DFT results

Eu2(CN2)Cl2 in C2/m by r²SCAN -> μ_Eu 6.78 Bohr magnetons
PuTl2KCl6 in P21/c by r2SCAN+U -> μ_Pu 4.72 Bohr magnetons
V5Fe4Co in P4/mmm by r²SCAN -> μ_Co -1.42 Bohr magnetons
PuNaCsF6 in P-31c by r2SCAN+U -> μ_Pu 3.50 Bohr magnetons
C20H28N4NiO14 in P-1 by r2SCAN+rVV10 -> μ_Ni 1.68 Bohr magnetons
MnCa2BaCl8 in P2/m by r2SCAN+U+rVV10 -> μ_Mn 4.51 Bohr magnetons
GdCuAl in P-62m by r²SCAN -> μ_Gd 7.19 Bohr magnetons
Fr3PuO4(OH)2·3H2O in C2/c by r2SCAN+U -> μ_Pu 0.97 Bohr magnetons
VHfSe4 in P2/m by r2SCAN+rVV10 -> μ_V 1.39 Bohr magnetons
CuNiRhO4 in Imma by r2SCAN+U -> μ_Cu 0.57 Bohr magnetons, μ_Ni -1.53 Bohr magnetons, μ_Rh 0.45 Bohr magnetons
CoPdIrO6 in P-31c by r2SCAN+U -> μ_Co 2.52 Bohr magnetons, μ_Pd -0.03 Bohr magnetons, μ_Ir -0.98 Bohr magnetons, μ_O -0.19 Bohr magnetons
TaMnLi3O6 in C2 by r2SCAN+U -> μ_Mn 2.62 Bohr magnetons
Fe2Ni9Zn in P4/mmm by r²SCAN -> μ_Fe 3.14 Bohr magnetons, μ_Zn -0.05 Bohr magnetons
Fe3Ni2 in R-3m by r²SCAN -> μ_Ni 0.81 Bohr magnetons; vs expt.: Fe0.6Ni0.4 (alloy, Fm-3m): ordered moment = 0.83 μB (polycrystal, for Ni, 298 K, disordered, neutron scattering)
Co2TiScSb2 in Pmn21 by r²SCAN -> μ_Ti -0.06 Bohr magnetons
Y6TcO12 in R-3 by r²SCAN -> μ_Tc 0.57 Bohr magnetons